Computed values

At the DFT-LDA level, ScGe2SbS5 in P3m1 shows a formation energy of -0.8 eV per atom. According to Stillinger-Weber (force field), Zn3S2Se in P3m1 (+1.2% biaxial strain in the (11-20) plane) has a volume of 21 Å³ per atom.